Computed values

## elementary step Hf(CH₃O)(CH₃)(ad) → Hf(CH₃)(ad) + CH₃O(ad) on HfSi(210) terminated by Si atoms (axis order b < c < a)
harmonic transition-state theory on rev-vdW-DF2 results
remark: this method missed its lab check on barriers
log10 of the forward rate constant in s⁻¹ (200 °C): -3.7
log10 of the forward rate constant in s⁻¹ (300 °C): -0.8
log10 of the forward rate constant in s⁻¹ (400 °C): 1.3
log10 of the backward rate constant in s⁻¹ (300 °C, per site at unit coverages): 7.5